DFT results

PBEsol ΔSCF on r2SCAN+rVV10 geometries run on bare Ir(111), Sn atom (bonded to 4 N, and to 2 Ir of the surface) of intact adsorbed Sn(NMe2)4, coverage 0.98 per nm² (remark: its lab check passed, but had no case like this; partly dissociated, with a bond stretched by over 18%; its calibration, in a metal, may not carry over; at best metastable, as a reacted form is lower) finished: Sn 3d5/2 core-level binding energy relative to E_F (calibrated against one experimental peak) = 484.99 eV
PBE0-D3(BJ) on r2SCAN+rVV10 geometries run on porous OSG (SiCOH) with CH3/Si = 2/3 (Si27C18O45H54 cell), one Kr atom (remark: not checked against measurements; the glass is a bond-switching model; in some cells what the saddle joins is unconfirmed, or a lower path may be missing, or the top is approximate, as no saddle converged) finished: permeation energy barrier ΔE_perm (top of the easiest pathway through the glass, with the free gas as zero), median value for 5 cells = -0.13 eV, migration barrier from the lowest-energy site to the highest saddle point on the most favorable path through the glass, median across 5 simulation cells = 0.12 eV
LAK on r2SCAN geometries run on amorphous In-Ga-Zn-O (In:Ga:Zn = 5:1:3), In atom (bonded to 5 O; 3.59 Å from the defect) at an O vacancy holding two H (charge 0; as two H on metals; the missing O was bonded to 3 In and 1 Zn; nearest metals In at 2.0 Å, In at 2.5 Å, Zn at 2.5 Å, In at 2.7 Å and In at 2.8 Å) (remark: such values missed their lab check, which had only other elements; a learned potential made the glass; includes a lasting rearrangement of the glass) finished: ¹¹⁵In quadrupole coupling C_Q (eQV_zz/h) = -73 MHz
r2SCAN+rVV10 run on Mo-substitutional Pt in freestanding ML 2H-MoTe2 (remark: a lower bound, as the guest's own compounds aren't counted; not checked against measurements) finished: ΔE_f, neutral charge state, Mo-rich, Pt supplied by fcc Pt = 2.02 eV, ΔE_f, neutral charge state, Te-rich, Pt supplied by fcc Pt = 1.36 eV
r2SCAN+rVV10 run on H2O adsorbed on Co(0001), with a full layer of H in fcc hollows, coverage 1.19 per nm², intact finished: q_ads (Bader, net) = 0.00 e, work function change upon adsorption = 0.06 eV, absolute Hirshfeld spin moment of the adsorbate = 0.00 μ_B
rev-vdW-DF2//r2SCAN+rVV10 run on bare Mo(110), inhibitor layer of HCOOH (bound by HCOOH → CHO2* + ½ H2), 1.54 nm² cell (remark: r2SCAN+rVV10 missed its lab check on layers' densities and losses) finished: ΔE per molecule added, θ = 0 → 0.7 nm⁻² = -2.19 eV, ΔE per molecule added, θ = 0.7 → 1.3 nm⁻² = -2.24 eV, ΔE per molecule added, θ = 1.3 → 2 nm⁻² = -2.10 eV, ΔE per molecule added, θ = 2 → 2.6 nm⁻² = -2.22 eV, ΔE per molecule added, θ = 2.6 → 3.9 nm⁻² = -2.03 eV, ΔE per molecule added, θ = 3.9 → 5.2 nm⁻² = -1.99 eV
r2SCAN+rVV10 run on a free-standing (001) film of 8 cation layers cut from polar orthorhombic (Pca21) ZrO2, polar axis c, with 1 × (OH⁻ added on the positive face and H⁺ added on the negative face) per 27 Å² cell (remark: not checked against measurements) finished: mean bond length of oxygen with 2 cation neighbours on the positively polarised face = 2.00 Å, mean Bader charge of 2-coordinate oxygen at the positively polarised face = -1.29 e, mean bond length of oxygen with 4 cation neighbours on the positively polarised face = 2.22 Å, mean Bader charge of 4-coordinate oxygen at the positively polarised face = -1.37 e, mean distance from OH to its 2 neighboring cations at the surface with positive polarization charge = 2.25 Å, mean q_Bader of OH bound to 2 cations (P+ surface) = -0.71 e
r2SCAN+rVV10 run on adsorbed SiH3Cl on the Si0.5Ge0.5(100)-2×1 surface with singly H-terminated dimers (one H per dimer atom), coverage 0.82 per nm², intact (remark: one random arrangement of the alloy) finished: d_min(Si_ads···H_surf), nonbonded = 2.77 Å, largest Δd(Si-H) on adsorption = 0.005 Å, largest Δd(Si-Cl) on adsorption = 0.005 Å